formula & symmetry & system & functional & remark & C$_{Q}$(¹⁴N) [MHz] \\
\hline
beta-Si3N4 & P63/m & interstitial Fe, charge -2, spin 1, about Cs symmetry, nucleus: N with 4 Si at 1.80 to 1.89 Å, 2.78 Å from the atom with the most spin & DD-PBE0 on HSE06 geometries & the sign means little, as η is near 1 & -1.33 \\